Relaxed structures from a DFT study of randomly placed Ti atoms on Rh sites in Rh (Fm-3m); 5.8 per 100 lattice sites

They can include metastable forms, forms that only their symmetry keeps from distorting, and reference structures, such as a clean host or a free molecule. Many lattices were held, and may come from another functional. Learned potentials proposed many of the starting structures, and made any amorphous part.

A periodic cell (196 Rh and 12 Ti atoms), relaxed in PBEsol with the lattice free:
208
Lattice="3.7849 -9.4477 9.4631 3.7709 -7.5556 -11.3474 13.2365 5.673 0.0087" pbc="T T T"
Rh 5.634 -7.557 -9.468
Rh 13.218 -3.77 -9.45
Rh 7.55 -5.652 -9.448
Rh 11.344 -5.659 -9.435
Rh 16.999 -3.781 -9.447
Rh 9.372 -3.688 -9.387
Rh 15.113 -1.895 -9.448
Rh 9.441 -9.441 -7.596
Rh 11.343 -7.593 -7.561
Rh 7.551 -7.524 -7.554
Rh 5.67 -5.654 -7.59
Rh 9.46 -5.659 -7.568
Rh 17.01 -5.669 -7.564
Rh 11.326 -3.78 -7.565
Rh 15.1 -3.796 -7.588
Rh 13.213 -1.88 -7.561
Rh 5.669 -9.431 -7.546
Rh 3.767 -7.58 -7.538
Rh 13.237 -5.7 -7.54
Ti 7.498 -3.888 -7.499
Rh 15.12 0.003 -7.537
Rh 5.658 -11.344 -5.672
Rh 9.456 -11.324 -5.665
Rh 7.564 -9.45 -5.682
Rh 11.347 -9.479 -5.674
Rh 5.668 -7.577 -5.667
Ti 9.458 -7.552 -5.664
Rh 13.223 -7.573 -5.67
Rh 17.032 -7.521 -5.676
Rh 3.778 -5.669 -5.662
Rh 7.542 -5.697 -5.659
Rh 11.332 -5.672 -5.677
Rh 15.124 -5.664 -5.651
Rh 5.651 -3.758 -5.665
Rh 9.441 -3.789 -5.682
Rh 13.25 -3.768 -5.666
Rh 17.022 -3.779 -5.663
Rh 7.582 -1.903 -5.699
Rh 11.361 -1.903 -5.663
Rh 15.113 -1.882 -5.659
Rh 13.239 0.012 -5.653
Rh 1.907 -3.783 -5.64
Rh 9.463 -13.237 -3.782
Rh 7.516 -11.316 -3.791
Rh 11.347 -11.329 -3.768
Rh 15.14 -11.347 -3.786
Ti 5.651 -9.453 -3.773
Rh 9.434 -9.439 -3.798
Rh 13.233 -9.436 -3.772
Rh 17.011 -9.441 -3.761
Rh 3.775 -7.557 -3.778
Rh 7.548 -7.573 -3.754
Rh 15.107 -7.574 -3.763
Rh 18.912 -7.552 -3.783
Rh 11.311 -7.531 -3.816
Rh 5.671 -5.674 -3.792
Rh 9.45 -5.666 -3.772
Rh 13.234 -5.669 -3.776
Rh 17.021 -5.658 -3.764
Rh 3.757 -3.787 -3.758
Rh 7.553 -3.767 -3.787
Rh 11.343 -3.796 -3.761
Rh 15.133 -3.773 -3.795
Rh 5.673 -1.866 -3.755
Rh 9.443 -1.892 -3.784
Rh 7.558 0.009 -3.76
Rh 11.338 0.005 -3.791
Ti 15.125 0.004 -3.755
Rh 13.24 1.891 -3.769
Rh 13.263 -1.875 -3.749
Rh 9.438 -15.108 -1.882
Rh 7.55 -13.213 -1.901
Rh 11.341 -13.227 -1.871
Rh 15.129 -13.224 -1.877
Rh 5.673 -11.334 -1.894
Rh 9.421 -11.346 -1.861
Rh 13.234 -11.337 -1.877
Ti 17.029 -11.34 -1.869
Rh 7.554 -9.442 -1.895
Rh 11.339 -9.429 -1.899
Rh 15.119 -9.431 -1.887
Rh 18.891 -9.447 -1.873
Rh 5.645 -7.557 -1.874
Rh 9.451 -7.554 -1.897
Rh 17.008 -7.568 -1.87
Rh 13.246 -7.515 -1.859
Rh 3.752 -5.686 -1.882
Rh 7.546 -5.657 -1.891
Rh 11.36 -5.692 -1.89
Rh 15.136 -5.66 -1.873
Rh 1.893 -3.783 -1.893
Rh 5.668 -3.776 -1.888
Rh 9.439 -3.755 -1.877
Rh 13.228 -3.779 -1.878
Rh 17.013 -3.774 -1.874
Rh 3.789 -1.888 -1.886
Ti 7.568 -1.889 -1.883
Rh 11.343 -1.879 -1.895
Rh 15.118 -1.89 -1.872
Rh 5.672 0.015 -1.887
Rh 9.459 0.006 -1.891
Rh 13.231 0.007 -1.881
Rh 11.371 1.917 -1.883
Rh 13.231 3.782 -1.884
Ti 11.28 -11.273 -0.11
Rh 7.533 -15.134 0.012
Rh 9.457 -13.215 0.012
Rh 7.569 -11.327 0.007
Rh 15.115 -11.313 0.002
Rh 5.695 -9.446 -0.001
Rh 9.472 -9.438 0.023
Rh 13.235 -9.444 0.004
Rh 17.021 -9.433 0.026
Rh 3.776 -7.563 0.002
Rh 11.351 -7.565 0.017
Rh 18.908 -7.566 0.033
Rh 7.539 -7.546 -0.018
Ti 15.125 -7.543 0
Rh 5.674 -5.651 0.03
Rh 9.452 -5.668 0.002
Rh 13.243 -5.68 0.021
Rh 17.017 -5.669 0.011
Rh 3.752 -3.789 -0.02
Rh 7.563 -3.769 0.006
Rh 11.328 -3.781 -0.008
Rh 15.106 -3.791 0.044
Rh 1.888 -1.88 0.012
Rh 5.693 -1.874 -0.009
Rh 9.459 -1.89 -0.001
Rh 13.232 -1.885 0.005
Rh 3.782 -0.014 -0.011
Rh 7.563 0.02 -0.017
Rh 11.337 0.003 0.025
Ti 15.114 0.01 -0.006
Rh 5.654 1.867 0.03
Rh 9.453 1.906 0.002
Rh 13.264 1.871 0.006
Rh 11.325 3.809 0.003
Rh 7.568 -13.231 1.902
Rh 9.486 -11.354 1.893
Rh 5.688 -11.317 1.882
Rh 11.367 -9.485 1.89
Rh 7.557 -9.422 1.9
Rh 15.134 -9.418 1.899
Rh 5.671 -7.56 1.904
Rh 9.447 -7.553 1.892
Rh 13.239 -7.565 1.901
Rh 17.043 -7.519 1.921
Rh 3.776 -5.673 1.874
Rh 7.563 -5.681 1.922
Rh 11.337 -5.667 1.908
Rh 15.129 -5.676 1.902
Rh 1.9 -3.778 1.887
Rh 5.666 -3.795 1.874
Rh 9.448 -3.778 1.91
Rh 13.244 -3.78 1.891
Rh 17.017 -3.778 1.9
Rh 3.764 -1.88 1.909
Rh 7.569 -1.889 1.889
Rh 11.355 -1.891 1.92
Rh 15.12 -1.883 1.888
Rh 5.673 0.004 1.894
Rh 9.474 0.013 1.867
Rh 13.242 0.001 1.892
Rh 11.347 1.894 1.888
Ti 13.354 -11.276 1.971
Ti 7.492 -3.778 3.708
Rh 7.553 -11.328 3.79
Rh 5.669 -9.448 3.784
Rh 9.469 -9.448 3.785
Rh 13.24 -9.439 3.799
Rh 3.761 -7.572 3.773
Rh 7.571 -7.542 3.797
Rh 11.342 -7.542 3.801
Rh 15.132 -7.548 3.789
Rh 5.681 -5.665 3.806
Rh 13.233 -5.669 3.796
Rh 17.017 -5.669 3.798
Rh 9.436 -5.627 3.808
Rh 3.793 -3.784 3.782
Rh 11.339 -3.775 3.792
Rh 15.121 -3.773 3.826
Rh 9.439 -1.923 3.801
Rh 13.223 -1.878 3.793
Rh 11.343 0.016 3.808
Rh 15.137 -0.011 3.756
Rh 5.682 -11.325 5.662
Rh 7.568 -9.432 5.679
Rh 5.657 -7.57 5.674
Rh 13.26 -7.568 5.689
Rh 9.46 -7.542 5.678
Rh 3.781 -5.674 5.673
Rh 11.343 -5.671 5.683
Rh 7.574 -5.628 5.669
Rh 15.114 -5.639 5.693
Rh 13.225 -3.773 5.692
Rh 17.036 -3.775 5.671
Rh 11.346 -1.889 5.688
Rh 15.119 -1.884 5.676
Ti 9.515 -3.779 5.752
Rh 5.666 -9.456 7.569
Rh 3.786 -7.553 7.571
Rh 7.545 -7.563 7.568
Rh 11.349 -7.557 7.578
Rh 9.455 -5.677 7.577
Rh 13.241 -5.666 7.585
Rh 15.119 -3.761 7.586
Rh 17.016 -3.773 9.469

A periodic cell (196 Rh and 12 Ti atoms), relaxed in PBEsol with the lattice free:
208
Lattice="3.782 -7.5592 -11.3457 -11.3585 3.7777 -7.5665 7.5762 11.3462 -3.7826" pbc="T T T"
Rh -1.889 3.797 -20.793
Rh -0.004 5.642 -20.774
Ti -3.873 3.776 -18.968
Rh -7.576 -3.777 -18.903
Rh -5.69 -1.872 -18.946
Rh -3.761 -0.002 -18.915
Rh -1.909 1.923 -18.9
Rh -0.009 3.791 -18.898
Rh -1.897 5.647 -18.884
Rh 1.893 5.681 -18.918
Rh 0.02 7.584 -18.903
Rh -5.676 -3.796 -17.013
Rh -7.564 -1.889 -17.024
Rh -3.76 -1.865 -17.015
Rh -5.705 -0.005 -17.029
Rh -1.869 0.017 -17.005
Rh -3.773 1.911 -17.034
Rh -0.001 1.897 -17.019
Rh 3.767 1.918 -17.017
Ti -1.827 3.781 -16.958
Rh 1.889 3.798 -17.021
Rh 5.686 3.759 -17.011
Rh -3.782 5.641 -17.036
Rh -0.003 5.685 -17.017
Rh 3.789 5.666 -17.023
Rh -1.884 7.559 -17.02
Rh 1.915 7.582 -17.016
Ti 0.006 9.462 -17.026
Rh -3.781 -3.787 -15.132
Ti -0.003 -3.771 -15.13
Rh -5.679 -1.895 -15.133
Rh -1.893 -1.898 -15.129
Rh 1.865 -1.917 -15.12
Rh -7.573 -0.02 -15.112
Rh -3.805 0.006 -15.128
Rh -0.013 -0.006 -15.137
Rh 3.783 0.019 -15.136
Rh -5.675 1.892 -15.131
Rh -1.891 1.891 -15.132
Rh 1.89 1.894 -15.122
Ti 5.595 1.89 -15.056
Rh 7.549 3.739 -15.147
Rh -3.765 3.783 -15.126
Rh 0.005 3.789 -15.125
Rh 3.787 3.802 -15.14
Rh -1.888 5.674 -15.137
Rh 1.871 5.695 -15.122
Rh 5.685 5.666 -15.132
Rh -3.778 7.565 -15.129
Rh 0.004 7.575 -15.135
Rh 3.769 7.565 -15.109
Rh -1.887 9.453 -15.137
Rh 1.888 9.46 -15.134
Rh -3.759 1.895 -13.256
Rh -1.899 3.781 -13.251
Rh -5.638 7.582 -13.259
Rh -0.005 -5.686 -13.243
Rh -1.9 -3.792 -13.246
Rh 1.887 -3.789 -13.228
Rh -3.801 -1.89 -13.236
Rh -0.018 -1.888 -13.234
Rh 3.756 -1.894 -13.231
Rh -9.461 -0.004 -13.241
Rh -5.663 -0.016 -13.232
Rh -1.894 -0.025 -13.216
Rh 1.872 0.013 -13.231
Rh 5.662 -0.043 -13.239
Rh -7.583 1.881 -13.225
Rh 0.007 1.891 -13.232
Rh 3.761 1.899 -13.224
Rh 7.583 1.924 -13.232
Rh -5.699 3.783 -13.227
Rh 1.908 3.786 -13.217
Rh 5.671 3.774 -13.241
Rh 9.471 3.798 -13.248
Rh -3.77 5.661 -13.24
Rh -0.006 5.665 -13.224
Rh 3.783 5.673 -13.237
Rh 7.532 5.678 -13.232
Rh -1.892 7.584 -13.229
Rh 1.893 7.57 -13.239
Rh 5.673 7.568 -13.238
Rh -3.794 9.424 -13.228
Rh 3.812 9.442 -13.216
Rh 0.007 9.462 -13.249
Rh -1.897 11.338 -13.227
Rh -0.018 -3.799 -11.353
Rh 3.795 -3.796 -11.368
Rh -9.48 1.883 -11.359
Rh 5.682 1.89 -11.37
Rh -7.555 3.79 -11.361
Rh -3.789 3.779 -11.351
Rh -0.024 3.8 -11.356
Rh -1.894 5.675 -11.351
Rh 0.009 7.563 -11.358
Rh 7.583 7.565 -11.36
Rh -5.666 9.447 -11.351
Rh -1.882 9.452 -11.353
Rh -3.772 11.344 -11.354
Rh 0.007 11.353 -11.358
Rh -1.882 13.241 -11.356
Rh 1.903 -5.662 -11.34
Rh -1.898 -1.897 -11.347
Rh 1.898 -1.884 -11.348
Rh 5.672 -1.922 -11.31
Rh -7.578 0.002 -11.345
Rh -3.788 -0.006 -11.342
Rh -0.002 0.015 -11.322
Ti 3.795 0.001 -11.316
Rh -5.68 1.884 -11.341
Rh -1.898 1.893 -11.349
Rh 1.876 1.89 -11.318
Rh 3.764 3.791 -11.338
Rh 7.594 3.783 -11.347
Rh -5.676 5.67 -11.348
Rh 1.893 5.67 -11.346
Rh 5.683 5.676 -11.329
Rh 9.469 5.663 -11.345
Rh -3.79 7.561 -11.341
Rh 3.784 7.563 -11.339
Rh 1.891 9.456 -11.345
Rh 1.882 -3.794 -9.461
Rh 0.009 -1.894 -9.462
Rh 3.784 -1.85 -9.455
Rh -5.692 0.006 -9.458
Rh -1.91 0.003 -9.471
Rh 5.719 0.019 -9.47
Ti -7.57 1.887 -9.464
Rh -3.798 1.883 -9.454
Rh -0.002 1.898 -9.455
Rh 3.791 1.875 -9.475
Rh -9.464 3.784 -9.48
Rh -1.899 3.781 -9.45
Rh 1.885 3.806 -9.455
Rh 5.671 3.783 -9.454
Rh -7.583 5.655 -9.453
Rh -0.019 5.682 -9.474
Rh 3.793 5.653 -9.458
Rh 7.601 5.674 -9.465
Rh -5.679 7.548 -9.475
Rh 5.673 7.543 -9.462
Rh -1.898 7.56 -9.46
Rh 1.9 7.556 -9.452
Rh -7.559 9.432 -9.467
Rh -0.007 9.425 -9.455
Rh 3.79 9.478 -9.468
Rh -1.87 11.341 -9.481
Rh 1.889 11.345 -9.456
Rh 0.008 13.238 -9.472
Rh 1.894 0.005 -9.447
Rh -5.656 3.757 -9.44
Rh -3.775 5.683 -9.45
Rh -3.773 9.461 -9.436
Rh -1.895 -1.892 -7.566
Rh 1.891 -1.886 -7.558
Rh -3.79 -0.016 -7.576
Rh -5.686 1.886 -7.571
Rh -1.895 1.892 -7.57
Rh 1.886 1.898 -7.556
Rh 5.681 1.892 -7.573
Rh -7.585 3.776 -7.598
Rh -3.79 3.78 -7.56
Rh 0.012 3.784 -7.582
Rh -5.684 5.674 -7.56
Rh -1.893 5.676 -7.564
Rh 1.897 5.671 -7.559
Rh 5.684 5.682 -7.561
Rh -3.771 7.571 -7.578
Rh 0.003 7.563 -7.562
Rh 3.788 7.558 -7.563
Rh 7.573 7.571 -7.566
Rh 5.687 9.448 -7.578
Rh -1.906 9.457 -7.584
Rh 1.902 9.455 -7.558
Rh -0.011 11.325 -7.573
Rh 3.791 11.343 -7.568
Rh -0.008 0.011 -7.545
Rh 3.766 0 -7.545
Rh 3.788 3.812 -7.532
Rh -0.005 -1.892 -5.724
Rh -1.878 0.001 -5.685
Ti 1.907 0.006 -5.686
Rh -3.783 1.908 -5.686
Rh -0.011 1.881 -5.654
Rh 3.799 1.917 -5.697
Rh -5.676 3.782 -5.669
Rh -1.919 3.793 -5.684
Rh 1.882 3.788 -5.658
Rh -3.789 5.66 -5.671
Rh -0.015 5.668 -5.678
Ti 3.786 5.693 -5.684
Rh -1.875 7.544 -5.666
Rh 1.894 7.62 -5.68
Rh 5.686 7.565 -5.667
Ti 3.847 9.42 -5.738
Rh 7.597 9.48 -5.681
Rh 5.667 11.342 -5.667
Rh 0.005 -0.016 -3.801
Rh -5.668 1.897 -3.805
Rh -1.906 1.879 -3.802
Rh 1.893 1.917 -3.77
Rh 3.806 3.775 -3.805
Rh 1.883 5.704 -3.798
Rh 3.798 7.583 -3.774
Rh 5.681 9.457 -3.773
Rh -0.006 3.754 -3.748
Ti -0.07 1.823 -1.887
Ti 1.964 3.847 -1.91

A periodic cell (196 Rh and 12 Ti atoms), relaxed in PBEsol with the lattice free:
208
Lattice="0.005 7.5599 11.3483 0.0029 -11.3422 7.567 15.1262 0.0004 0.0065" pbc="T T T"
Rh 11.357 0 0.008
Rh 3.818 -1.886 1.895
Rh 7.577 -1.873 1.89
Ti 11.341 -1.887 1.892
Rh 15.117 -1.878 1.897
Rh 1.888 0.009 1.895
Rh 5.672 0.006 1.884
Rh 9.461 0.016 1.895
Rh 13.246 -0.008 1.899
Rh 7.574 -3.764 3.747
Rh 1.899 -5.667 3.785
Rh 5.673 -5.666 3.788
Rh 9.454 -5.664 3.781
Rh 13.234 -5.662 3.794
Rh 3.788 -3.767 3.771
Rh 11.353 -3.76 3.794
Rh 15.112 -3.781 3.774
Rh 1.878 -1.887 3.785
Rh 5.676 -1.89 3.78
Rh 9.469 -1.884 3.782
Rh 13.242 -1.887 3.783
Rh 0.001 0.01 3.794
Rh 3.796 -0.015 3.795
Rh 7.562 -0.004 3.805
Rh 11.338 -0.016 3.788
Rh 1.896 1.884 3.792
Rh 5.68 1.896 3.779
Rh 9.46 1.888 3.788
Rh 13.229 1.895 3.791
Rh 1.901 -3.798 5.647
Rh 9.448 -3.786 5.641
Rh 5.665 -0.001 5.649
Rh 1.909 -7.565 5.678
Rh 5.664 -7.563 5.672
Rh 9.442 -7.565 5.688
Rh 13.254 -7.563 5.665
Rh 0.007 -5.667 5.676
Rh 3.807 -5.689 5.659
Rh 7.559 -5.668 5.673
Rh 11.311 -5.698 5.677
Rh 5.666 -3.779 5.682
Rh 13.242 -3.776 5.68
Rh 3.769 -1.903 5.686
Rh 7.542 -1.894 5.685
Rh 11.358 -1.898 5.679
Ti 15.123 -1.885 5.666
Rh 1.883 -0.021 5.698
Rh 9.464 -0.021 5.699
Rh 13.238 -0.002 5.657
Rh 0.004 1.865 5.666
Rh 3.79 1.9 5.68
Rh 7.568 1.886 5.67
Rh 11.335 1.929 5.698
Rh 5.658 3.764 5.692
Rh 13.258 3.773 5.709
Ti 7.478 -7.561 7.507
Rh 1.901 -5.669 7.54
Rh 0.014 -3.752 7.548
Rh 1.903 -9.441 7.568
Rh 5.671 -9.445 7.567
Rh 9.437 -9.426 7.58
Rh 13.242 -9.449 7.572
Rh 11.323 -7.562 7.567
Rh 15.127 -7.574 7.584
Ti 3.798 -7.547 7.58
Rh 5.67 -5.665 7.568
Rh 9.433 -5.698 7.588
Rh 13.24 -5.67 7.564
Ti 3.787 -3.815 7.562
Rh 7.577 -3.78 7.572
Rh 11.355 -3.792 7.555
Rh 1.91 -1.901 7.566
Rh 5.666 -1.909 7.565
Rh 9.451 -1.904 7.566
Rh 13.234 -1.895 7.563
Rh 3.779 -0.014 7.573
Rh 7.573 0.007 7.575
Rh 11.35 -0.003 7.57
Rh 15.125 -0.007 7.586
Rh 1.895 1.878 7.577
Rh 5.679 1.879 7.569
Rh 9.443 1.885 7.569
Rh 13.237 1.885 7.583
Rh 0.004 3.776 7.562
Rh 3.8 3.772 7.586
Rh 7.566 3.773 7.567
Rh 11.33 3.78 7.577
Rh 7.569 -9.4 9.447
Ti 15.125 -5.588 9.398
Rh 0.007 -1.895 9.447
Ti 9.398 -0.003 9.4
Rh 1.893 3.778 9.447
Rh 7.545 5.67 9.437
Rh 3.793 -9.472 9.459
Rh 11.341 -9.472 9.456
Rh 0.015 -9.401 9.469
Rh 1.881 -7.551 9.471
Rh 5.678 -7.562 9.468
Ti 9.524 -7.562 9.526
Rh 13.261 -7.542 9.471
Rh 3.771 -5.67 9.463
Rh 7.573 -5.686 9.462
Rh 11.368 -5.657 9.46
Rh 1.905 -3.757 9.464
Rh 5.653 -3.806 9.452
Rh 9.46 -3.784 9.463
Rh 13.257 -3.794 9.466
Rh 3.828 -1.88 9.477
Rh 7.564 -1.901 9.462
Rh 11.308 -1.839 9.491
Ti 1.901 0.008 9.468
Rh 5.679 -0.004 9.465
Rh 13.229 -0.004 9.462
Rh 11.315 1.821 9.468
Rh 0.004 1.91 9.475
Rh 3.798 1.86 9.46
Rh 7.566 1.889 9.47
Rh 5.671 3.807 9.455
Rh 9.463 3.769 9.463
Rh 13.241 3.808 9.467
Rh 3.78 5.668 9.46
Rh 11.359 5.658 9.466
Ti 15.126 5.665 9.466
Rh 11.368 -7.559 11.343
Rh 1.86 -5.678 11.34
Rh 1.894 -1.883 11.344
Rh 9.473 -1.868 11.347
Rh 7.577 -0.008 11.346
Rh 15.129 -0.004 11.348
Rh 1.897 1.886 11.342
Rh 9.466 1.869 11.346
Rh 0.02 3.796 11.348
Rh 3.784 3.778 11.349
Rh 7.562 3.795 11.345
Rh 1.891 5.666 11.348
Rh 3.764 7.548 11.349
Rh 15.121 7.529 11.332
Rh 3.76 -7.565 11.371
Rh 7.586 -7.557 11.356
Ti 15.127 -7.633 11.417
Rh 5.675 -5.674 11.352
Rh 9.476 -5.664 11.353
Rh 13.272 -5.689 11.354
Rh 0.012 -3.804 11.359
Rh 3.795 -3.752 11.363
Rh 7.574 -3.785 11.379
Rh 11.338 -3.756 11.354
Rh 5.686 -1.89 11.361
Rh 13.233 -1.889 11.352
Rh 3.787 0.012 11.357
Ti 11.411 0.004 11.428
Rh 5.682 1.896 11.35
Rh 13.232 1.891 11.352
Rh 11.344 3.773 11.354
Rh 5.682 5.678 11.354
Rh 9.468 5.675 11.361
Rh 13.235 5.671 11.36
Rh 1.896 -7.552 13.224
Rh 9.455 -7.546 13.218
Rh 3.814 -5.665 13.238
Rh 7.564 -5.675 13.248
Rh 11.338 -5.669 13.246
Rh 5.684 -3.775 13.237
Rh 13.247 -3.782 13.236
Rh 0.005 -1.866 13.239
Rh 3.781 -1.896 13.24
Rh 7.573 -1.887 13.245
Rh 11.352 -1.896 13.246
Rh 1.894 0.001 13.24
Rh 9.46 0.004 13.238
Rh 0.016 1.848 13.237
Rh 3.785 1.896 13.239
Rh 7.56 1.873 13.239
Rh 11.35 1.904 13.238
Rh 5.687 3.772 13.234
Rh 13.239 3.775 13.242
Rh 15.128 -5.676 13.256
Rh 1.891 -3.805 13.255
Rh 9.46 -3.771 13.277
Rh 5.686 0.003 13.277
Rh 13.219 0.002 13.269
Rh 1.892 3.804 13.256
Rh 9.469 3.802 13.252
Rh 1.891 -5.676 15.135
Rh 5.675 -5.668 15.128
Rh 9.462 -5.671 15.136
Rh 13.248 -5.668 15.144
Rh 3.788 -3.797 15.123
Rh 7.562 -3.79 15.125
Rh 1.903 -1.904 15.133
Rh 5.676 -1.897 15.139
Rh 9.457 -1.896 15.138
Rh 13.237 -1.9 15.137
Rh 0.015 -0.004 15.14
Rh 3.774 -0.021 15.093
Rh 7.572 0 15.142
Rh 11.357 0.005 15.117
Rh 11.358 -3.798 15.156
Rh 15.131 -3.773 15.159
Rh 1.903 -3.791 17.022
Rh 5.671 -3.775 17.031
Rh 9.461 -3.798 17.02
Rh 13.238 -3.783 17.033
Rh 0.012 -1.92 17.011
Rh 3.799 -1.868 17.033
Rh 7.566 -1.893 17.032
Rh 11.334 -1.86 17.013
Rh 7.594 -3.782 18.916
